Ga4O3 (P21/m, No. 11) was studied in PBE+D3(BJ), where its formation enthalpy equals -1.10 eV per atom.
Within AM05, HfGeO4 (P-421m, No. 113) is found to have a formation enthalpy of -2.45 eV per atom.